r²SCAN+U+V (U and V by linear response) run on rhombohedral SrPd7ClF15 [R3], element: Pd finished: highest r2SCAN+U+V on-site magnetic moment = 1.50 μ_B
r²SCAN+U+V (U and V by linear response) run on monoclinic MnV2O3 [C2/m], element: V finished: highest r2SCAN+U+V on-site magnetic moment = 4.25 μ_B
r²SCAN+U+V (U and V by linear response) run on orthorhombic Cs4Ti3Cl10 [Cmce], element: Ti finished: highest r2SCAN+U+V on-site magnetic moment = 1.61 μ_B